Simulation summary

With rev-vdW-DF2//r²SCAN+rVV10, we obtain for the reaction O-H* + SiMe3Cl → O-SiMe2Cl* + CH4 (first ligand exchange) on hydroxylated α-cristobalite SiO2(101) with 4.9 single silanols per nm² (1.63 nm² supercell) (remark: not checked against measurements) an adsorption energy before reaction (negative if bound) of -0.49 eV and a reaction energy (from the separated reactants to the separated products, at the best site found) of -1.55 eV.
Calculations on the etch step (*Si)3SiBr + Br(g) → (*Si)2SiBr2 + *Si• (Br• breaking the Si-Si back bond) on Si(111) with one H on each top Si atom (1.15 nm² supercell) with HSE06-D3(BJ)//r²SCAN+rVV10 (remark: not checked against measurements; without the halogen atom's spin-orbit coupling) yield an adsorption energy before reaction (negative if bound) of -0.42 eV.
Calculations on the reaction SbH3(g) → SbH2* + H* (dissociative adsorption; SbH2 goes to the Ge atom and H to the Si atom) at the two atoms of one dimer (bare Si and bare Ge) on otherwise H-covered Si(001) with a (2×1) reconstruction (2.36 nm² supercell) with r²SCAN+rVV10 (remark: not checked against measurements) yield an adsorption energy before reaction (negative if bound) of -0.84 eV and a reaction energy (from the separated reactants to the product) of -2.55 eV.